At the DFT (PBEsol) level, BaCa₂ZnSnSiO₈ in P3 shows an electron effective mass m* of 0.44 m_e.
According to rVV10, C₃H₉ClSi in P2₁/m (+1.8% shear, axes [001] and [010]) has an electron effective mass m* of 0.53 m_e.